gas-phase protolysis MoH2(EtCp)2 + HCl → MoH2(EtCp)Cl + EtCpH, EtCpH: 1-ethylcyclopentadiene | ωB97X-D3(BJ) | Mo–C bond distance (reacting bond, first reactant): 2.22 Å | Mayer bond order (MBO) of the reactive Mo–C bond in the first reactant: 2.37 | Hirshfeld partial charge on the Mo atom of the first reactant: 0.35 e | length of the hydrogen–chlorine bond that reacts in the second reactant: 1.28 Å | MBO of the reacting H–Cl bond in reactant 2: 0.99